We ran revPBE on a nanosheet of Sn2SeS3 (biaxially strained in plane by +0.75%) and found that its electron affinity is 5.19 eV.
We ran LDA on a sheet of GeTiO3 and found that its electron affinity is 4.13 eV.